Relaxed structures from a DFT study of W on Zn's site in MgZn7Se8 (F-43m)

They can include metastable forms and reference structures, such as a clean host or a free molecule. Learned potentials proposed many of the starting structures, and made any amorphous part.

A periodic cell (Mg4Se32WZn27), relaxed in r2SCAN:
64
Lattice="0 11.4043 0 -11.4043 0 0 0 0 11.4043" pbc="T T T"
Zn -2.867 2.867 0.008
Zn -2.851 8.567 0.004
Se -4.284 1.428 1.425
Se -9.923 1.457 1.446
Se -1.404 4.267 1.435
Se -9.982 7.135 1.424
Se -4.239 7.164 1.448
Se -7.117 9.963 1.417
Se -7.156 4.25 1.452
Se -1.456 9.953 1.46
Zn -8.529 5.73 2.841
Zn -2.865 5.694 2.836
Zn -5.696 8.537 2.844
Zn -8.527 11.383 2.843
W -11.385 2.845 2.857
Zn -5.715 2.848 2.855
Zn -0.004 8.558 2.858
Zn -2.876 11.389 2.85
Se -7.162 1.457 4.245
Se -9.923 4.256 4.245
Se -1.465 7.157 4.232
Se -4.246 9.93 4.249
Se -1.436 1.43 4.271
Se -4.282 4.276 4.274
Se -7.124 7.14 4.287
Se -9.978 9.986 4.27
Mg -5.696 0.004 5.698
Zn -8.527 2.857 5.723
Zn -2.876 2.852 5.718
Zn -5.7 5.702 5.706
Mg -0.009 5.714 5.7
Zn -2.849 8.538 5.705
Zn -8.566 8.568 5.702
Zn -0.003 11.391 5.714
Se -9.979 1.431 7.12
Se -7.117 4.284 7.142
Se -4.279 7.133 7.13
Se -1.431 9.974 7.132
Se -4.246 1.452 7.176
Se -1.456 4.242 7.152
Se -9.946 7.165 7.155
Se -7.162 9.953 7.152
Zn -2.85 5.698 8.538
Zn -5.717 8.557 8.55
Zn -8.565 11.403 8.537
Zn -0.005 2.843 8.55
Zn -5.695 2.858 8.567
Zn -8.563 5.708 8.557
Zn -11.397 8.553 8.554
Zn -2.848 11.4 8.569
Se -1.466 1.47 9.95
Se -4.239 4.254 9.941
Se -7.166 7.165 9.942
Se -9.946 9.953 9.942
Se -7.124 1.416 9.965
Se -9.982 4.279 9.97
Se -1.438 7.139 9.967
Se -4.28 9.976 9.974
Mg -0.01 0.003 11.393
Zn -8.529 2.861 11.376
Mg -5.701 5.708 11.398
Zn -0.008 5.721 11.385
Zn -8.565 8.549 11.398
Zn -5.702 11.401 11.402

A periodic cell (Mg4Se32WZn27, atomic moments summing to 1.6 μB), relaxed in r2SCAN with forces of up to 0.26 eV/Å left:
64
Lattice="0 11.4043 0 -11.4043 0 0 0 0 11.4043" pbc="T T T"
Mg 0 0.01 0.003
Se -4.275 1.44 1.411
Se -9.926 1.515 1.438
Se -7.153 4.255 1.447
Se -1.362 4.28 1.421
Se -9.971 7.147 1.414
Se -7.113 9.983 1.412
Se -4.237 7.165 1.453
Se -1.457 9.947 1.457
Zn -8.537 0.008 2.823
Zn -5.706 2.858 2.844
Zn -8.523 5.741 2.829
Zn -2.832 5.702 2.823
Zn -5.712 8.538 2.845
Zn -2.919 11.353 2.82
Zn 0 8.553 2.853
W -0.096 2.733 2.965
Se -7.155 1.464 4.237
Se -9.928 4.26 4.188
Se -1.454 7.161 4.238
Se -4.275 4.291 4.263
Se -7.119 7.139 4.288
Se -4.265 9.917 4.252
Se -9.968 9.991 4.26
Se -1.561 1.298 4.407
Mg -5.704 0.002 5.7
Zn -8.536 2.878 5.694
Zn -5.688 5.717 5.701
Mg 0 5.698 5.692
Zn -2.848 8.541 5.701
Zn -8.549 8.567 5.696
Zn -2.92 2.884 5.755
Zn -11.365 11.346 5.761
Se -9.966 1.442 7.117
Se -7.112 4.29 7.122
Se -4.275 7.138 7.131
Se -9.945 7.169 7.142
Se -1.43 9.958 7.148
Se -4.265 1.449 7.189
Se -1.458 4.247 7.161
Se -7.16 9.947 7.157
Zn -8.548 0.004 8.54
Zn -8.555 5.714 8.533
Zn -2.855 5.71 8.548
Zn -2.848 -0.001 8.565
Zn 0 2.85 8.554
Zn -5.712 2.857 8.567
Zn -11.399 8.539 8.566
Zn -5.715 8.551 8.555
Se -1.455 1.464 9.945
Se -4.237 4.25 9.941
Se -7.171 7.164 9.942
Se -9.945 9.963 9.937
Se -7.118 1.413 9.966
Se -9.97 4.288 9.958
Se -1.438 7.135 9.972
Se -4.275 9.974 9.969
Zn -5.688 0.001 11.389
Zn -8.52 2.874 11.363
Zn -2.832 2.879 11.403
Zn -11.383 5.733 11.373
Mg -5.698 5.71 11.396
Zn -8.556 8.572 11.393
Zn -2.854 8.559 11.399

A periodic cell (Mg4Se32WZn27, charge -2, atomic moments summing to 3.2 μB), relaxed in r2SCAN:
64
Lattice="0 11.4043 0 -11.4043 0 0 0 0 11.4043" pbc="T T T"
Zn -0.037 5.706 0.023
Zn -2.89 8.5 0.009
Zn -8.61 8.569 0.02
Zn -5.726 11.372 0.018
Mg -0.071 0.129 0.168
Se -9.689 1.396 1.389
Se -4.336 1.45 1.368
Se -1.497 4.327 1.375
Se -9.981 7.1 1.448
Se -1.462 9.814 1.412
Se -7.105 9.903 1.441
Se -7.141 4.258 1.483
Se -4.307 7.145 1.472
Zn -2.038 0.762 2.102
W -0.207 2.465 2.659
Zn -2.874 5.709 2.838
Zn -5.699 2.82 2.874
Zn -8.602 5.637 2.892
Zn -0.029 8.527 2.87
Zn -8.477 11.352 2.886
Zn -5.66 8.567 2.96
Se -4.16 10.005 4.138
Se -10.024 4.12 4.155
Se -7.134 1.433 4.294
Se -4.277 4.268 4.296
Se -7.164 7.106 4.285
Se -1.479 7.133 4.271
Se -9.996 9.98 4.288
Se -1.504 1.385 4.575
Mg -11.391 5.626 5.642
Zn -2.946 8.591 5.635
Zn -8.609 2.84 5.66
Zn -5.737 5.681 5.698
Zn -8.588 8.531 5.708
Mg -5.632 11.31 5.655
Zn -2.886 2.867 5.812
Zn -0.012 11.383 5.794
Se -7.176 4.262 7.114
Se -4.31 7.126 7.109
Se -9.955 1.418 7.17
Se -4.303 1.424 7.192
Se -1.457 4.283 7.2
Se -9.992 7.136 7.154
Se -7.185 9.94 7.151
Se -1.46 9.912 7.153
Zn -5.747 2.829 8.53
Zn -8.596 5.683 8.547
Zn -2.877 5.73 8.543
Zn -5.741 8.535 8.54
Zn -2.87 11.374 8.546
Zn -0.026 2.828 8.562
Zn -0.023 8.55 8.589
Zn -8.575 11.369 8.592
Se -1.504 1.455 9.92
Se -4.31 4.274 9.886
Se -7.218 7.163 9.94
Se -7.112 1.396 9.956
Se -9.996 4.268 9.999
Se -1.453 7.117 9.97
Se -4.303 9.946 9.976
Se -10.021 9.985 9.998
Zn -8.474 2.883 11.369
Zn -2.91 2.888 11.371
Mg -5.735 5.712 11.393

A periodic cell (Mg4Se32WZn27, charge -1, atomic moments summing to 2.5 μB), relaxed in r2SCAN:
64
Lattice="0 11.4043 0 -11.4043 0 0 0 0 11.4043" pbc="T T T"
Mg -5.728 5.713 0
Zn -2.892 8.505 0.011
Zn -8.591 8.552 0.022
Zn -5.734 11.367 0.009
Mg -0.038 0.043 0.071
Se -4.347 1.459 1.348
Se -1.429 4.255 1.347
Se -9.846 1.483 1.401
Se -1.453 9.838 1.404
Se -7.135 9.937 1.447
Se -7.144 4.253 1.487
Se -9.978 7.109 1.456
Se -4.269 7.119 1.485
Zn -2.091 0.74 2.082
W -0.329 2.464 2.777
Zn -2.833 5.67 2.85
Zn -5.699 2.822 2.876
Zn -8.602 5.635 2.891
Zn -0.03 8.537 2.872
Zn -8.531 11.39 2.867
Zn -5.661 8.567 2.952
Se -4.156 10.009 4.115
Se -10.04 4.12 4.169
Se -7.154 1.439 4.272
Se -4.264 4.256 4.3
Se -7.163 7.106 4.276
Se -1.468 7.13 4.261
Se -9.998 9.989 4.29
Se -1.557 1.32 4.63
Zn -2.95 8.593 5.614
Mg -5.635 11.314 5.629
Zn -8.596 2.848 5.67
Mg -11.382 5.65 5.661
Zn -5.729 5.695 5.692
Zn -8.571 8.536 5.709
Zn -2.899 2.907 5.871
Zn -11.368 11.357 5.85
Se -7.163 4.268 7.104
Se -4.299 7.133 7.103
Se -7.167 9.946 7.142
Se -9.944 1.429 7.181
Se -4.309 1.421 7.193
Se -1.438 4.291 7.217
Se -9.977 7.15 7.152
Se -1.463 9.91 7.153
Zn -5.758 2.828 8.533
Zn -8.578 5.7 8.532
Zn -2.876 5.741 8.542
Zn -5.735 8.534 8.537
Zn -0.015 2.83 8.58
Zn -0.022 8.534 8.584
Zn -8.551 11.368 8.581
Zn -2.876 11.369 8.551
Se -1.499 1.446 9.926
Se -4.313 4.285 9.876
Se -7.2 7.162 9.943
Se -7.129 1.403 9.972
Se -9.97 4.276 9.981
Se -1.446 7.111 9.986
Se -4.305 9.943 9.982
Se -9.979 9.953 9.968
Zn -2.941 2.881 11.326
Zn -8.482 2.891 11.375
Zn -11.387 5.721 11.402

A periodic cell (Mg4Se32WZn27, charge -1, atomic moments summing to 3.8 μB), relaxed in r2SCAN with forces of up to 0.25 eV/Å left:
64
Lattice="0 11.4043 0 -11.4043 0 0 0 0 11.4043" pbc="T T T"
Zn -2.861 8.557 0.003
Zn -5.693 11.387 0.005
Mg -0.036 0.115 0.106
Se -1.532 4.403 1.329
Se -9.67 1.352 1.364
Se -4.279 1.424 1.416
Se -9.975 7.128 1.423
Se -4.268 7.183 1.45
Se -7.085 9.925 1.415
Se -7.131 4.273 1.462
Se -1.463 9.929 1.466
W -0.154 2.591 2.559
Zn -5.701 2.845 2.848
Zn -2.829 0.019 2.854
Zn -8.588 5.663 2.876
Zn -2.887 5.739 2.853
Zn -5.712 8.521 2.879
Zn -0.002 8.54 2.859
Zn -8.451 11.341 2.887
Se -9.994 4.161 4.165
Se -4.254 9.933 4.233
Se -7.128 1.458 4.272
Se -4.282 4.283 4.28
Se -7.152 7.115 4.288
Se -1.462 7.159 4.255
Se -9.973 9.98 4.278
Se -1.504 1.359 4.397
Mg -11.378 5.651 5.648
Zn -2.886 2.848 5.739
Zn -8.59 2.865 5.666
Zn -5.728 5.687 5.702
Zn -8.579 8.536 5.712
Zn -2.871 8.547 5.696
Mg -5.691 11.383 5.716
Zn -0.013 11.379 5.738
Se -9.972 1.422 7.13
Se -7.157 4.277 7.118
Se -4.302 7.128 7.117
Se -1.44 9.944 7.138
Se -4.257 1.441 7.185
Se -1.462 4.259 7.154
Se -9.982 7.154 7.156
Se -7.188 9.94 7.164
Zn -5.727 2.845 8.523
Zn -0.009 2.849 8.537
Zn -8.583 5.702 8.537
Zn -2.871 5.704 8.538
Zn -5.73 8.546 8.549
Zn -0.014 8.557 8.579
Zn -8.579 11.39 8.581
Zn -2.842 11.39 8.551
Se -7.091 1.404 9.948
Se -1.475 1.471 9.926
Se -4.281 4.249 9.905
Se -7.193 7.164 9.934
Se -9.98 4.274 9.976
Se -1.458 7.143 9.957
Se -10.002 9.977 9.982
Se -4.28 9.968 9.963
Zn -8.467 2.885 11.357
Zn -2.871 2.864 11.389
Mg -5.701 5.721 11.385
Zn -0.009 5.734 11.377
Zn -8.582 8.571 11.397

A periodic cell (Mg4Se32WZn27, charge +1, atomic moments summing to 0.9 μB), relaxed in r2SCAN with forces of up to 0.30 eV/Å left:
64
Lattice="0 11.4043 0 -11.4043 0 0 0 0 11.4043" pbc="T T T"
Zn -2.861 8.554 0
Se -4.297 1.419 1.417
Se -1.444 4.284 1.42
Se -9.982 7.143 1.425
Se -7.131 9.971 1.418
Se -9.918 1.467 1.454
Se -7.153 4.248 1.454
Se -4.246 7.166 1.457
Se -1.461 9.942 1.456
W -0.003 2.86 2.85
Zn -8.508 5.755 2.811
Zn -2.896 11.368 2.815
Zn -5.708 2.848 2.853
Zn -2.894 5.733 2.885
Zn -5.705 8.552 2.851
Zn -0.018 8.552 2.855
Zn -8.52 11.357 2.886
Se -7.162 1.46 4.243
Se -9.919 4.249 4.233
Se -1.466 7.167 4.245
Se -4.243 9.941 4.249
Se -1.442 1.421 4.279
Se -4.297 4.282 4.282
Se -7.126 7.137 4.287
Se -9.982 9.965 4.276
Zn -8.522 2.816 5.748
Zn -2.894 2.887 5.737
Zn -5.709 5.713 5.721
Mg -0.028 5.725 5.719
Zn -2.868 8.542 5.715
Zn -8.553 8.553 5.719
Zn -11.364 11.359 5.747
Mg -5.7 11.403 5.703
Se -9.981 1.426 7.141
Se -7.131 4.282 7.134
Se -4.282 7.13 7.138
Se -1.436 9.978 7.127
Se -4.242 1.453 7.164
Se -1.46 4.246 7.163
Se -9.947 7.16 7.158
Se -7.16 9.948 7.157
Zn -0.017 2.847 8.555
Zn -5.705 2.852 8.552
Zn -8.554 5.717 8.554
Zn -2.861 5.701 8.552
Zn -11.402 8.549 8.556
Zn -5.716 8.553 8.552
Zn -8.554 11.384 8.552
Zn -2.867 11.392 8.562
Se -1.467 1.457 9.939
Se -4.247 4.245 9.941
Se -7.164 7.165 9.942
Se -9.948 9.948 9.947
Se -7.128 1.414 9.967
Se -9.98 4.278 9.962
Se -1.435 7.128 9.978
Se -4.282 9.968 9.975
Zn -8.507 2.891 11.35
Zn -2.893 2.818 11.375
Zn -11.365 5.743 11.364
Mg -5.701 5.713 11.394
Zn -8.556 8.552 11.389
Zn -5.711 11.384 11.39
Mg -0.03 11.386 11.381

A periodic cell (Mg4Se32WZn27, charge +1, atomic moments summing to 2.5 μB), relaxed in r2SCAN:
64
Lattice="0 11.4043 0 -11.4043 0 0 0 0 11.4043" pbc="T T T"
Se -4.284 1.429 1.42
Se -7.136 4.266 1.435
Se -1.376 4.276 1.425
Se -9.967 7.151 1.411
Se -7.132 9.993 1.415
Se -9.921 1.536 1.464
Se -4.221 7.168 1.451
Se -1.448 9.96 1.453
Zn -5.709 2.865 2.836
Zn -8.51 5.745 2.796
Zn -5.717 8.539 2.834
Zn -0.01 8.547 2.84
Zn -2.935 11.328 2.809
W -0.105 2.756 2.945
Zn -2.871 5.721 2.879
Zn -8.532 11.385 2.879
Se -7.153 1.469 4.233
Se -9.923 4.235 4.167
Se -1.451 7.161 4.24
Se -4.284 4.281 4.274
Se -7.131 7.137 4.272
Se -4.266 9.909 4.252
Se -9.984 9.978 4.267
Se -1.55 1.326 4.381
Mg -5.695 0.006 5.696
Zn -8.532 2.823 5.722
Mg -11.398 5.703 5.689
Zn -5.706 5.723 5.701
Zn -2.854 8.532 5.712
Zn -8.54 8.568 5.705
Zn -2.937 2.895 5.783
Zn -11.368 11.335 5.773
Se -9.983 1.435 7.13
Se -7.131 4.287 7.112
Se -1.449 4.251 7.149
Se -4.279 7.128 7.132
Se -9.939 7.166 7.139
Se -4.267 1.448 7.199
Se -7.152 9.955 7.15
Se -1.434 9.954 7.151
Zn -8.548 5.725 8.534
Zn -2.836 5.717 8.543
Zn -5.712 8.558 8.547
Zn -8.539 11.399 8.539
Zn -5.717 2.869 8.567
Zn -0.011 2.862 8.559
Zn -11.387 8.54 8.564
Zn -2.854 11.392 8.575
Se -1.452 1.462 9.944
Se -4.222 4.252 9.938
Se -7.161 7.17 9.936
Se -9.939 9.966 9.939
Se -7.129 1.429 9.969
Se -9.966 4.291 9.954
Se -1.417 7.131 9.976
Se -4.279 9.972 9.978
Mg -11.397 0.013 11.402
Zn -5.705 -0.001 11.383
Zn -2.871 2.824 11.384
Zn -8.509 2.904 11.358
Zn -11.357 5.735 11.371
Mg -5.678 5.724 11.383
Zn -8.548 8.571 11.381
Zn -2.835 8.565 11.391

A periodic cell (Mg4Se32WZn27, charge +3, atomic moments summing to 0.9 μB), relaxed in r2SCAN:
64
Lattice="0 11.4043 0 -11.4043 0 0 0 0 11.4043" pbc="T T T"
Se -4.304 1.429 1.423
Se -9.983 7.161 1.418
Se -4.244 7.166 1.45
Se -1.446 9.937 1.447
Se -7.131 9.979 1.418
Se -9.935 1.526 1.523
Se -7.151 4.244 1.458
Se -1.441 4.23 1.472
Zn -8.469 5.809 2.745
Zn -2.951 11.303 2.736
Zn -5.705 2.852 2.85
W -0.001 2.878 2.825
Zn -0.024 8.546 2.847
Zn -5.699 8.555 2.85
Zn -2.942 5.791 2.947
Zn -8.473 11.295 2.956
Se -7.162 1.468 4.233
Se -1.388 1.518 4.182
Se -9.934 4.181 4.175
Se -1.453 7.17 4.247
Se -4.304 4.279 4.272
Se -7.129 7.134 4.279
Se -9.989 9.944 4.276
Se -4.241 9.946 4.255
Zn -5.71 5.721 5.719
Mg -0.044 5.74 5.734
Zn -8.54 8.544 5.73
Zn -2.863 8.541 5.712
Mg -5.704 11.399 5.708
Zn -8.473 2.746 5.811
Zn -2.951 2.965 5.803
Zn -11.282 11.279 5.827
Se -7.131 4.285 7.127
Se -4.279 7.13 7.13
Se -1.443 9.974 7.132
Se -9.989 1.426 7.162
Se -4.241 1.447 7.16
Se -1.447 4.254 7.169
Se -9.944 7.154 7.152
Se -7.159 9.949 7.157
Zn -8.541 5.73 8.548
Zn -2.861 5.71 8.547
Zn -5.699 2.852 8.551
Zn -0.024 2.855 8.559
Zn -11.396 8.546 8.56
Zn -5.707 8.555 8.551
Zn -8.541 11.377 8.562
Zn -2.863 11.394 8.566
Se -1.452 1.455 9.936
Se -9.982 4.283 9.945
Se -4.245 4.253 9.94
Se -7.161 7.167 9.94
Se -7.129 1.423 9.972
Se -1.438 7.127 9.979
Se -9.945 9.954 9.952
Se -4.279 9.976 9.976
Zn -2.943 2.754 11.313
Zn -8.468 2.956 11.297
Zn -11.305 5.795 11.311
Mg -5.702 5.718 11.389
Zn -8.542 8.559 11.376
Zn -2.861 8.558 11.396
Zn -5.711 11.387 11.385
Mg -0.044 11.372 11.366

A periodic cell (Mg8Se64WZn55, charge +4), relaxed in r2SCAN with forces of up to 0.12 eV/Å left:
128
Lattice="-11.4043 0 11.4043 0 11.4043 11.4043 -11.4043 11.4043 0" pbc="T T T"
Zn -2.823 2.827 0.034
Zn -8.584 8.588 0.039
Mg -5.702 5.7 0.061
Zn -2.821 0.047 2.815
Zn -0.047 2.823 2.812
Zn -11.364 8.587 2.818
Zn -8.584 11.367 2.817
Zn -5.701 2.867 2.86
Zn -8.543 5.712 2.859
Zn -2.867 5.704 2.86
Zn -5.707 8.545 2.859
Se -4.28 4.28 4.274
Se -7.127 7.129 4.275
Se -9.978 9.979 4.284
Se -12.834 12.834 4.285
Zn -14.097 8.719 5.538
Zn -8.739 14.081 5.522
Mg -5.703 0.061 5.697
Zn -8.539 2.869 5.698
Zn -2.868 2.865 5.696
Mg -11.341 5.702 5.7
Zn -5.704 5.706 5.698
Mg -0.068 5.701 5.696
Zn -8.544 8.546 5.694
Zn -2.867 8.543 5.699
Mg -5.705 11.34 5.7
Zn -11.411 11.404 5.684
Se -7.126 4.281 7.123
Se -4.281 7.128 7.122
Se -9.989 12.828 7.149
Se -9.934 7.168 7.16
Se -7.168 9.934 7.163
Se -12.832 9.981 7.151
Se -15.647 12.876 7.16
Se -12.882 15.646 7.16
Zn -5.704 2.868 8.536
Zn -8.54 5.707 8.536
Zn -2.869 5.709 8.538
Zn -5.701 8.544 8.537
Zn -11.368 8.552 8.542
Zn -14.263 11.448 8.545
Zn -8.55 11.372 8.54
Zn -11.45 14.267 8.543
Zn -8.587 0.048 8.581
Zn -11.367 2.826 8.579
Zn -0.048 8.591 8.579
Zn -2.825 11.371 8.577
Zn -14.095 5.554 8.709
Zn -17.266 8.724 8.713
Zn -5.533 14.081 8.728
Zn -8.741 17.289 8.73
Se -7.164 7.167 9.93
Se -9.95 9.953 9.945
Se -12.86 12.861 9.95
Se -15.646 15.646 9.93
Se -9.976 4.29 9.97
Se -12.829 7.158 9.978
Se -15.657 9.986 9.981
Se -4.29 9.979 9.971
Se -18.522 12.835 9.972
Se -7.157 12.829 9.979
Se -9.99 15.658 9.98
Se -12.834 18.521 9.973
Mg -5.705 5.702 11.34
Zn -8.586 2.824 11.36
Zn -11.408 5.688 11.396
Zn -14.265 8.552 11.439
Zn -8.549 8.55 11.361
Zn -2.822 8.589 11.358
Zn -17.124 11.412 11.403
Mg -11.405 11.405 11.402
Zn -5.689 11.408 11.401
Zn -14.264 14.265 11.365
Zn -8.551 14.269 11.439
Zn -11.413 17.122 11.406
Se -12.836 4.291 12.827
Se -9.987 7.158 12.82
Se -18.522 9.978 12.829
Se -7.159 9.985 12.822
Se -15.661 12.832 12.827
Se -4.29 12.835 12.827
Se -18.569 15.652 12.815
Se -12.834 15.659 12.828
Se -9.979 18.522 12.827
Se -15.654 18.569 12.811
Se -15.646 7.167 12.872
Se -12.863 9.954 12.857
Se -21.349 12.867 12.861
Se -9.953 12.863 12.855
Se -7.167 15.645 12.874
Se -12.867 21.348 12.863
Zn -8.72 5.554 14.084
Zn -5.549 8.721 14.087
Zn -17.262 14.108 14.098
Zn -14.103 17.27 14.095
Zn -11.446 8.551 14.259
Zn -14.266 11.375 14.258
Zn -8.55 11.449 14.258
Zn -11.37 14.269 14.257
Se -12.878 7.166 15.64
Se -15.645 9.936 15.639
Se -9.989 9.988 15.65
Se -18.563 12.819 15.646
Se -7.164 12.877 15.641
Se -9.933 15.647 15.639
Se -21.401 15.654 15.638
Se -12.817 18.565 15.648
Se -15.65 21.398 15.641
Se -12.833 12.834 15.652
Se -15.743 15.753 15.734
Se -18.452 18.462 15.756
Zn -11.411 11.416 17.118
W -17.1 17.104 17.093
Zn -8.723 8.727 17.258
Zn -14.102 14.107 17.256
Se -18.464 15.77 18.448
Se -15.76 18.468 18.446
Se -12.837 9.98 18.514
Se -9.977 12.836 18.515
Se -15.653 12.821 18.555
Se -12.82 15.654 18.56
Se -21.403 18.569 18.553
Se -18.567 21.398 18.559
Se -12.866 12.866 21.344
Se -21.347 21.347 21.342
Se -15.649 15.655 21.389
Se -18.561 18.565 21.394
Mg -11.405 11.404 22.805

A periodic cell (Mg8Se64WZn55, charge +2, atomic moments summing to 1.7 μB), relaxed in r2SCAN with forces of up to 0.11 eV/Å left:
128
Lattice="-11.4043 0 11.4043 0 11.4043 11.4043 -11.4043 11.4043 0" pbc="T T T"
Zn -2.83 2.831 0.023
Mg -5.7 5.698 0.028
Zn -8.573 8.574 0.024
Mg -11.404 11.401 0.001
Zn -2.83 0.024 2.83
Zn -0.023 2.831 2.83
Zn -11.382 8.574 2.832
Zn -8.573 11.382 2.833
Zn -5.703 2.857 2.859
Zn -8.549 5.704 2.858
Zn -2.858 5.703 2.858
Zn -5.704 8.548 2.857
Se -4.277 4.275 4.278
Se -7.128 7.126 4.278
Se -9.977 9.975 4.283
Se -12.832 12.83 4.282
Zn -14.189 8.621 5.627
Zn -8.62 14.19 5.63
Mg -5.702 0.023 5.703
Zn -8.548 2.857 5.703
Zn -2.858 2.857 5.702
Mg -11.379 5.698 5.705
Zn -5.703 5.703 5.703
Mg -0.026 5.698 5.702
Zn -8.549 8.548 5.703
Zn -2.857 8.548 5.704
Zn -11.406 11.404 5.69
Mg -5.702 11.376 5.704
Se -7.129 4.275 7.129
Se -4.277 7.126 7.129
Se -12.832 9.976 7.137
Se -9.98 12.828 7.135
Se -9.943 7.161 7.163
Se -7.163 9.94 7.164
Se -15.647 12.866 7.163
Se -12.868 15.645 7.164
Zn -5.704 2.857 8.548
Zn -8.548 5.703 8.549
Zn -2.858 5.704 8.549
Zn -5.702 8.548 8.549
Zn -8.575 0.023 8.575
Zn -11.383 2.831 8.575
Zn -14.19 5.632 8.62
Zn -17.184 8.62 8.622
Zn -11.389 8.55 8.551
Zn -0.024 8.574 8.574
Zn -14.26 11.423 8.552
Zn -8.55 11.39 8.55
Zn -2.832 11.383 8.574
Zn -5.631 14.19 8.621
Zn -11.422 14.26 8.551
Zn -8.621 17.185 8.622
Se -7.162 7.161 9.943
Se -9.947 9.947 9.948
Se -15.646 15.644 9.942
Se -9.977 4.28 9.977
Se -12.831 7.135 9.98
Se -15.674 9.976 9.979
Se -4.282 9.975 9.977
Se -18.528 12.83 9.978
Se -7.135 12.827 9.981
Se -12.86 12.86 9.95
Se -9.979 15.674 9.98
Se -12.832 18.525 9.978
Zn -8.575 2.831 11.382
Zn -11.405 5.689 11.406
Mg -5.703 5.699 11.38
Zn -14.26 8.551 11.423
Zn -8.55 8.55 11.388
Zn -2.832 8.574 11.382
Zn -17.121 11.404 11.405
Mg -11.404 11.402 11.405
Zn -5.689 11.403 11.407
Zn -14.259 14.259 11.388
Zn -8.551 14.26 11.422
Zn -11.406 17.121 11.406
Se -12.833 4.28 12.834
Se -9.978 7.135 12.832
Se -18.527 9.974 12.834
Se -7.137 9.976 12.833
Se -15.675 12.828 12.831
Se -4.282 12.831 12.833
Se -18.571 15.642 12.838
Se -12.831 15.673 12.832
Se -9.977 18.525 12.833
Se -15.646 18.568 12.836
Se -15.647 7.161 12.869
Se -12.862 9.948 12.862
Se -21.352 12.859 12.863
Se -9.949 12.86 12.861
Se -7.164 15.645 12.869
Se -12.862 21.349 12.862
Zn -8.62 5.63 14.191
Zn -5.627 8.621 14.19
Zn -17.181 14.189 14.191
Zn -14.189 17.185 14.189
Zn -11.422 8.551 14.26
Zn -14.26 11.39 14.26
Zn -8.552 11.423 14.259
Zn -11.389 14.259 14.259
Se -12.867 7.161 15.648
Se -15.646 9.939 15.647
Se -18.568 12.835 15.647
Se -7.163 12.865 15.648
Se -21.376 15.642 15.643
Se -9.941 15.644 15.647
Se -12.835 18.567 15.647
Se -15.643 21.376 15.643
Se -9.977 9.975 15.674
Se -12.83 12.828 15.676
Se -15.697 15.698 15.698
Se -18.504 18.506 15.712
Zn -11.404 11.404 17.121
W -17.105 17.092 17.109
Zn -8.621 8.62 17.185
Zn -14.19 14.19 17.181
Se -12.833 9.975 18.528
Se -9.977 12.83 18.528
Se -18.516 15.7 18.515
Se -15.708 18.509 18.506
Se -15.645 12.836 18.57
Se -12.838 15.642 18.572
Se -21.379 18.567 18.569
Se -18.57 21.376 18.571
Se -12.862 12.859 21.353
Se -15.642 15.642 21.376
Se -18.567 18.566 21.38
Se -21.351 21.348 21.352
